Computed values

When the reaction O-H* + HfCp(NMe2)3 → O-Hf(C5H5)(NMe2)2* + HNMe2 (HfCp(NMe2)3 = (cyclopentadienyl)tris(dimethylamido)hafnium) at a full inhibitor layer of HCOOH (bound by HCOOH + OH* → CHO2* + H2O; 6.7 per nm²), less one molecule per cell, on OH-terminated amorphous HfO₂ (6.7 OH nm⁻²) (1.19 nm² cell, gas at 10 Pa) is calculated with transition-state theory on ωB97M-V//r2SCAN+rVV10 (remark: not checked against measurements; a lower path may exist; a surface atom is drawn up, over an unknown barrier; from a constrained structure, not a true saddle; one patch of a glass that a learned potential made; other bonds change too; the top may be a constrained point on the way into the layer; with estimated vibrations), the log10 of the net turnover frequency in s⁻¹ at 150 °C, neglecting competing reactions is -19.0, the log10 of the net turnover frequency in s⁻¹ at 250 °C, neglecting competing reactions is -16.7 and the log10 of the net turnover frequency in s⁻¹ at 350 °C, neglecting competing reactions is -15.2.

When the reaction C₂HF₅(g) → C₂F₅(g) + H(g) (parent molecule: pentafluoroethane) is calculated with r2SCAN-D4//ωB97X-D3(BJ) (remark: not checked against measurements), the BDE(0 K) is 4.12 eV.

When the reaction O-H* + MoO2Cl2 → O-MoO2Cl* + HCl at a full inhibitor layer of 3-hexyne (bound by hexyne + H* → C6H11*; 2.7 per nm²), less one molecule per cell, on amorphous TiO2 with 4.1 OH per nm² (1.46 nm² cell, gas at 10 Pa) is calculated with transition-state theory on r2SCAN+rVV10 (remark: not checked against measurements; an unconfirmed saddle; one patch of a glass that a learned potential made; with estimated vibrations), the Arrhenius activation energy at 400 °C, relative to the adsorbed state is 0.14 eV, the lg(A/s⁻¹) for the forward reaction of the adsorbed reactant, T = 400 °C is 13.2, the log10 of the rate constant from the adsorbed state in s⁻¹ at 400 °C is 12.1, the log10 of the rate constant of the reverse reaction in s⁻¹ at 400 °C is 12.6 and the log10 of the reactive uptake coefficient at 400 °C is 0.0.

We ran DFT-r2SCAN on an O atom (bonded to 2 In, 1 Ga and 1 Zn; 3.23 Å from the defect) at an O vacancy (charge +2; the missing O was bonded to 2 In and 2 Zn; nearest metals Zn at 1.9 Å, In at 2.2 Å, In at 2.3 Å, Zn at 2.6 Å and Ga at 3.2 Å) in amorphous In-Ga-Zn-O (In:Ga:Zn = 5:1:6) (remark: such values missed their lab check; a learned potential made the glass) and found that its ¹⁷O quadrupolar coupling constant C_Q is 2.77 MHz and its EFG asymmetry parameter η is 0.84.

When an isolated pair of neutral Ne and Al atoms (lowest electronic state found, head-on collision, by centre-of-mass energy) is calculated with scalar-relativistic CCSD(T) (remark: not checked against measurements), the distance of closest approach at 1 eV is 1.928 Å, the distance of closest approach at 3 eV is 1.546 Å, the distance of closest approach at 10 eV is 1.236 Å, the distance of closest approach at 30 eV is 1.006 Å, the distance of closest approach at 100 eV is 0.777 Å and the distance of closest approach at 300 eV is 0.535 Å.

When a carbon self-interstitial adjacent to a carbon self-interstitial (Cᵢ–Cᵢ) in C in Fd3̄m (charge +1, spin 1/2, about C2h symmetry, nucleus: C with 4 C at 1.52 to 1.65 Å, 2.44 Å from the atom with the most spin, mean of 2 alike) is calculated with r2SCAN on HSE06 geometries, the Voronoi atomic spin population ρ is 0.009 electrons.

When the gas-phase dissociative electron attachment e⁻ + EtPO3H2 → CH3CH2PO2OH + H⁻ (parent molecule: ethylphosphonic acid) is calculated with PBE0-D3(BJ)//ωB97X-D3(BJ) (remark: not checked against measurements), the reaction threshold energy from thermochemistry at 0 K is 4.01 eV.

When NiHg₄ in Im3̄m (r2SCAN structure) is calculated with r2SCAN+SOC + Boltzmann transport with a constant mean free path (remark: the same calculation in r2SCAN missed its lab check), the ordinary Hall coefficient R0 in the weak-field limit at 295 K (negative for electron-like carriers) is 6.79 ×10⁻¹⁰ m³/C.

We ran r2SCAN+rVV10 on the reaction GeCl2(g) → GeCl2* (addition to dangling bonds; the Ge atom bridges the two sites) at two bonded surface atoms (bare Ge and bare Ge) on Si(110) surface with all other surface sites capped by H (1.25 nm² cell) (remark: not checked against measurements; one of the step's bonds has already formed) and found that its pre-reaction adsorption energy, negative when bound is -0.91 eV.

We ran HSE06-D3(BJ)//r2SCAN+rVV10 on the reaction H* + H* → H2(g) (recombinative desorption) at neighbouring atoms of two dimers in one row (Si-H and Si-H) on H-covered Si(001)-2×1, with one Sb atom as the first atom's partner in its dimer (no H on Sb, 2.36 nm² cell) (remark: r2SCAN+rVV10 missed its lab check on barriers) and found that its forward reaction barrier, Ea,fwd is 2.32 eV, its reverse barrier from the adsorbed products is 0.06 eV and its ΔE‡_overall, largest rise from any state to a subsequent one, desorption step included is 2.34 eV.

We ran r2SCAN on r2SCAN+rVV10 geometries on an N atom (in C6H18HfN3; bonded to 2 C and Hf, and to Mo of the surface) of reacted Hf(NMe2)4 (split into C6H18HfN3 (on Mo and O) and C2H6N (on Mo)) on p(2×1)-O/Mo(110) (0.5 ML, threefold hollow) (coverage 0.89 per nm²) (remark: other products may be lower) and found that its Bader effective charge of nitrogen in the ground state is -1.27 e, its Bader charge of N with the core hole (hole charge included) is -1.20 e and its extra electrons in the adsorbate's Bader volumes with the core hole relative to the ground state (overestimate of charge transfer) is 0.51.

We ran r2SCAN on r2SCAN+rVV10 geometries on the reaction P-O + H2 → P-H + H-O of one molecule with one P-O bond in BPSG dielectric containing three boron and two phosphorus atoms per 14 silicon atoms (represented by Si₂₈B₆P₄O₇₅) (at one 1.57 Å bond picked for a low product, with the attacked P bonded to 4 O, and the leaving O to 1 P and 1 Si at an angle of 163° to the bond) (remark: barely checked against measurements; the glass is a bond-switching model; probably about 0.2 eV too low, to judge by coupled cluster on molecules; the highest of 2 saddles; the H passes by way of another atom; a higher saddle may lie on the way) and found that its ΔE‡ (relative to the separated gas molecule and glass) is 2.26 eV and its Ea (from the molecule's lowest state next to the bond) is 2.28 eV.

When the reaction NbO(NH₂)₃(g) → Nb(NH₂)₃(g) + O(g) is calculated with B2GP-PLYP-D3(BJ)//ωB97X-D3(BJ) (remark: not checked against measurements; a structure keeps a stray imaginary mode), the BDE(0 K) is 8.14 eV.

We ran DFT-r2SCAN on cleavage along the (110) plane of NiAl in Pm3̄m (cut between atomic planes 2.02 Å apart, with Ni and Al outermost on both sides) and found that its traction at a rigid opening displacement of 1.05 Å is 20.3 GPa, its traction at a rigid opening displacement of 1.4 Å is 14.0 GPa, its traction at a rigid opening displacement of 1.9 Å is 5.65 GPa, its traction at a rigid opening displacement of 2.6 Å is 1.93 GPa and its traction at a rigid opening displacement of 3.6 Å is 0.77 GPa.

When an N atom (bonded to N, and to Ru of the surface) of intact adsorbed N2O on bare RuAl (110) substrate (coverage 1.00 per nm²) is calculated with r2SCAN+rVV10 (remark: at best metastable, as a reacted form is lower), the N–N bond length is 1.21 Å, the length of the N-Ru bond to the substrate is 1.88 Å and the Δz above the uppermost heavy atom of the adsorbate-free surface is 2.0 Å.

We ran DFT-PBEsol on the La_Al substitutional defect in an Ru(0001)/amorphous Al₂O₃/Ru(0001) metal-insulator-metal stack (2.8 Å from the electrode's outer plane at interface 1, at a site bonded to 3 O + 2 Ru, 10.5×10¹³ per cm²) (remark: one site in one model; the defect moves or rebonds away from this site; includes another atom's leaving its site) and found that its electrons donated by the defect to the electrode (Bader) is 0.10 and its Bader partial charge of La is 1.95 e.

We ran DFT (LDA) on a stack of α-In2Se3-type Ga2Se3 (fourfold side down), α-In2Se3-type Ga2Se3 (fourfold side up) and α-In2Se3-type Ga2Se3 (fourfold side up) (bottom to top) in AbBcA BaCcB CbAaC stacking (sites lettered from the bottom, anions in capitals) (remark: not checked against measurements) and found that its lattice constant set equal to that of the freestanding monolayer is 3.736 Å.

We ran DD-RSH-CAM on the palladium interstitial (Pdᵢ) in ferroelectric orthorhombic ZrO₂ (remark: a lower state may be missing; this method missed its lab check on levels) and found that its PL band width W(300 K) for electron capture by the +2 state is 0.82 eV.

When the gas-phase dissociative ionization e⁻ + Zr(vinyl)Cl3 → ZrCl3 + C2H3⁺ + 2 e⁻ is calculated with PBE0-D3(BJ)//ωB97X-D3(BJ) (remark: not checked against measurements), the reaction threshold energy from thermochemistry at 0 K is 12.01 eV.

We ran DFT-r2SCAN on Ta₅Ni₄P₄ in I4/m (r2SCAN structure) and found that its resistivity–mean free path product for transport along a, constant-λ approximation is 25.5 ×10⁻¹⁶ Ω m², its resistivity–mean free path product for transport along c, constant-λ approximation is 21.3 ×10⁻¹⁶ Ω m² and its ρλ product (constant mean free path, from the direction-averaged conductivity) is 24.0 ×10⁻¹⁶ Ω m².

We ran a mean-field microkinetic model on optB88-vdW//rev-vdW-DF2 (worse than guessing on published processes) on thermal ALD of RuSi on Ru/Si-terminated CsCl-type RuSi(110) from [RuCl2(CO)3]2, then SiH2I2 (doses: 10 Pa for 2 s then 100 Pa for 10 s, with 5 s purges) (remark: this model missed its lab check; growth from the precursor alone may be false; the model has no sink for the precursor's carbon, so any that stays limits growth; some by-products' volatility is assumed; self-limited growth, off the film's composition; the amount may depend on the film's assumed reach) and found that its net per-cycle Ru growth at 200 °C is 13 atoms/nm², its net per-cycle Si growth at 200 °C is 19 atoms/nm², its net per-cycle Ru growth at 300 °C is 22 atoms/nm² and its net per-cycle Si growth at 300 °C is 32 atoms/nm².

We ran r2SCAN-D4//ωB97X-D3(BJ) on the gas-phase dissociation GeH(GeH3) → GeH + GeH3 (remark: not checked against measurements) and found that its BDE(0 K) is 2.27 eV.

We ran PBE0-D3(BJ)//ωB97X-D3(BJ) on gaseous Se(SH) (name: (sulfanyl)selenium) (remark: not checked against measurements) and found that its vertical ionization potential is 9.09 eV, its electron affinity (vertical) is 1.72 eV, its adiabatic electron affinity (EA_a) is 1.85 eV and its first VDE of the corresponding monoanion is 1.95 eV.

We ran scalar-relativistic r2SCAN on a free pair of neutral sodium and molybdenum atoms (lowest electronic state found) and found that its ΔE from the lowest to the next-lowest electronic configuration found at R = 0.2 Å is 0.69 eV, its ΔE from the lowest to the next-lowest electronic configuration found at R = 0.25 Å is 0.36 eV, its ΔE from the lowest to the next-lowest electronic configuration found at R = 0.3 Å is 0.38 eV, its ΔE from the lowest to the next-lowest electronic configuration found at R = 0.35 Å is 0.15 eV, its ΔE from the lowest to the next-lowest electronic configuration found at R = 0.4 Å is 0.42 eV and its ΔE from the lowest to the next-lowest electronic configuration found at R = 0.6 Å is 0.29 eV.

We ran binary-encounter-Bethe (BEB) theory on Hartree-Fock orbitals with an ωB97M-V threshold on gaseous SiF3(OMe) (name: trifluoro(methoxy)silane) (remark: not checked against measurements) and found that its peak value of the total electron ionisation cross-section Q_ion is 8.54 Å² and its electron impact energy at maximum σ_ion is 108 eV.

When the gas-phase dissociative ionization e⁻ + SnH(SiH3) → SnH + SiH3⁺ + 2 e⁻ is calculated with PBE0-D3(BJ)//ωB97X-D3(BJ) (remark: not checked against measurements), the reaction threshold energy from thermochemistry at 0 K is 10.39 eV.

We ran DFT-r2SCAN on an added chlorine atom in amorphous Ti₄₂Si₈N₅₀ (mean over cells) (remark: not checked against measurements; the glass itself settled at a saddle, which makes this unsure; a learned potential made the glass) and found that its zero-point correction to the activation energy of permeation (from Cl2 gas) is 0.03 eV.

When an Ge-atom interstitial in amorphous SiCN:H film material with hydrogen concentration of 39 at.% (charge 0, mean over cells' lowest sites) is calculated with HSE06 on r2SCAN geometries (remark: not checked against measurements; the glass is a bond-switching model), the solution energy relative to a free germanium atom is -2.45 eV.

When CaAuSn in Imm2 (r2SCAN structure, axes a < b < c) is calculated with LAK, the resistivity–mean free path product for transport along a, constant-λ approximation is 32.8 ×10⁻¹⁶ Ω m², the ρλ along the b axis at constant λ is 17.3 ×10⁻¹⁶ Ω m², the resistivity–mean free path product for transport along c, constant-λ approximation is 40.8 ×10⁻¹⁶ Ω m² and the ρλ product (constant mean free path, from the direction-averaged conductivity) is 26.6 ×10⁻¹⁶ Ω m².

We ran HISS + transition-state theory with a kT/h prefactor on an N dangling bond bonded to two Si, close to the interface of Si₂N₂O on (001) Si (0.9 Å into the amorphous Si2N2O from interface 1, total charge +1, reaction: N-H + H in a bond of the channel → bare N + H2) (remark: one path at one site in one model; the atom ends bonded to another, not bare; a route with other bond changes is lower; an end point may not be fully relaxed; more than one step, with one saddle converged; not checked against measurements) and found that its log10(k_reverse [s⁻¹]) at 125 °C, incl. ZPE is -2.5 and its log10(k_reverse [s⁻¹]) at 400 °C, incl. ZPE is 4.0.

When ullmannite (NiSbS) (r2SCAN structure) is calculated with HSE06 + Boltzmann transport with a constant mean free path (remark: not checked against measurements), the transverse orbital magnetoresistance Δρ/ρ at Bλ = 100 T nm (averaged over three axes) is 0.96 %, the transverse orbital magnetoresistance Δρ/ρ at Bλ = 1000 T nm (averaged over three axes) is 58 %, the longitudinal orbital magnetoresistance Δρ/ρ at Bℓ = 100 T nm, averaged over three axes is 0.32 % and the longitudinal orbital magnetoresistance Δρ/ρ at Bℓ = 1000 T nm, averaged over three axes is 8.3 %.

We ran r2SCAN + T-matrix and Boltzmann transport on copper at the gallium position (Cu_{Ga}) in zinc-blende GaAs in F4̄3m (charge -2, no free-carrier scattering, 1e20 defects/cm³) (remark: this method missed its lab check on dopants that give free carriers; the defect's scattering is probably a little low; the change in the bonds probably reaches beyond the atoms calculated) and found that its drop in κ_lat at T = 300 K is 18 % and its added lattice thermal resistivity Δ(1/κL) at 300 K is 5.1 m K/kW.